Mn2AlSi(100) slab in No. 139, 7.5-Å-thick slab by DFT-HSE06 → calculated band gap 0.00 eV
TaMo4Se10 in No. 1, sheet, 2-layer stack by HSE06+D3(BJ) → calculated band gap 0.00 eV